[r²SCAN+rVV10 on rescaled r²SCAN geometries] molybdenum in Im-3m, bound vacancy–iodine pair, vacancies in thermal equilibrium, I2 partial pressure of 1 bar, neglecting compound formation (remark: not checked against measurements): log10 of the solubility in I atoms per host atom (100 °C) = -49.9, log10 of the solubility in I atoms per host atom (400 °C) = -29.8, log10 of the solubility in I atoms per host atom (800 °C) = -20.5